AsIn (F-43m), cleavage on the (100) plane, cleaved between atomic layers 1.53 Å apart, one surface In-terminated and the other As-terminated / DFT-r2SCAN (remark: not checked against measurements; may depend on the slab's thickness) / rigid work of separation (both faces together, unrelaxed): 2.99 J/m² / rigid work of separation per broken bond: 1.74 eV
Al3Zr (I4/mmm), cleavage on the (110) plane, Strukturbericht D0₂₃, cut through an atomic layer whose atoms are shared by the two blocks, Al outermost on each side / PBEsol on rescaled r²SCAN geometries (remark: not checked against measurements; may be of another magnetic state; this cut was chosen for its relaxed work, and a flat one may break fewer bonds) / rigid work of separation (both faces together, unrelaxed): 3.96 J/m² / peak traction (in rigid separation, estimated at r2SCAN's peak opening): 24.0 GPa
fcc Rh(111) / melt-quenched W2N (≈ 10 Å) / fcc Rh(111) trilayer, mean of 3 small samples, listed from the bottom up, close-packed rows parallel, the two leads aligned / DFT-r2SCAN (remark: this method missed its lab check; a learned potential made the glass; it has moments that may be an artifact) / rigid work of separation (at the weakest rigid cut): 3.73 J/m² / relaxed work of separation (at the weakest rigid cut): 3.55 J/m²
Ga2O3 (C2/m), cleavage on the (-201) plane, β-gallia-type structure, axes b < c < a, β = 104°, cut between atomic planes 1.07 Å apart, with Ga outermost on both sides / r²SCAN+rVV10 on r²SCAN geometries (remark: not checked against measurements) / rigid work of separation (both faces together, unrelaxed): 5.47 J/m² / peak traction (in rigid separation, estimated at r2SCAN's peak opening): 37.1 GPa
Si2Ti (Cmcm), cleavage on the (011) plane, C49-type structure, axes a < c < b, cut along a corrugated surface whose sides mesh by 0.40 Å, Si terminating both sides / PBEsol on rescaled r²SCAN geometries (remark: not checked against measurements; this cut was chosen for its relaxed work, and a flat one may break fewer bonds) / rigid work of separation (both faces together, unrelaxed): 4.01 J/m² / peak traction (in rigid separation, estimated at r2SCAN's peak opening): 34.2 GPa